Q: What does DD-RSH-CAM give for Bi3NbO7 (space group C2221) (under biaxial strain of +0.8% in the (010) plane)?
A: The calculated energy gap is 3.40 eV.